Calculated properties

We ran DFT (PBE) on Li2MnTeO6 (space group R3) and found that its density is 4.99 g/cm^3 and its E_coh per atom is 4.34 eV per atom.
We ran DFT (r2SCAN) on CeLuNp2O6 (space group R3) and found that its density is 9.35 g/cm^3, its signed distance to the hull of all other phases (positive above) is 70 meV/atom and its E_coh per atom is 6.92 eV per atom.
When Ti2Fe4SnSb (space group R-3m) is calculated with DFT (r2SCAN), the density is 8.21 g/cm^3, the signed distance to the hull of all other phases (positive above) is 97 meV/atom, the E_coh per atom is 4.37 eV per atom and the DOS at E_F is 0.51 per eV per atom.
When Cr4MnGaSi2 (space group I4/mcm) is calculated with DFT (r2SCAN), the density is 6.09 g/cm^3, the signed distance to the hull of all other phases (positive above) is 53 meV/atom, the E_coh per atom is 3.83 eV per atom and the DOS at E_F is 0.51 per eV per atom.
When Mn6As2Se3 (space group R3m) is calculated with r2SCAN+rVV10, the density is 5.25 g/cm^3 and the E_coh per atom is 3.82 eV per atom.
We ran DFT (r2SCAN) on CsOsO4 (space group I4_1/a) and found that its density is 4.96 g/cm^3, its signed distance to the hull of all other phases (positive above) is -16 meV/atom and its E_coh per atom is 4.76 eV per atom.
We ran DFT (PBE) on RbYZnTe3 (space group Cmcm) and found that its density is 4.81 g/cm^3, its signed distance to the hull of all other phases (positive above) is -7 meV/atom and its E_coh per atom is 3.32 eV per atom.
When KNaCu2O4 (space group P2_1/m) is calculated with r2SCAN+rVV10, the density is 3.57 g/cm^3, the signed distance to the hull of all other phases (positive above) is 32 meV/atom and the E_coh per atom is 3.87 eV per atom.
We ran r2SCAN+U on tetragonal spinel CoMn2O4 and found that its density is 5.07 g/cm^3 and its signed distance to the hull of all other phases (positive above) is -28 meV/atom.
When Ag3Au5Se2S2 (space group P2/m) is calculated with r2SCAN+rVV10, the density is 9.48 g/cm^3 and the E_coh per atom is 3.42 eV per atom.
When elpasolite K2LiAlF6 is calculated with DFT (PBE), the density is 2.95 g/cm^3, the signed distance to the hull of all other phases (positive above) is -19 meV/atom and the E_coh per atom is 4.57 eV per atom. Experiment gives K2LiAlF6 (high-temperature form, P3m1) a density of 2.996 g/cm³ (single crystal, directly measured density).
We ran r2SCAN+U on Na4Ni5O10 (space group C2/m) and found that its density is 4.71 g/cm^3 and its signed distance to the hull of all other phases (positive above) is 22 meV/atom.